[r2SCAN+D4] Rb2CdF2Cl2 in No. 139 (remark: without LO-TO splitting): highest phonon wavenumber at q = 0 (without LO–TO splitting) = 325 1/cm
[r²SCAN] Li2Sn2Se3 in No. 12: heat of formation = -0.83 eV/atom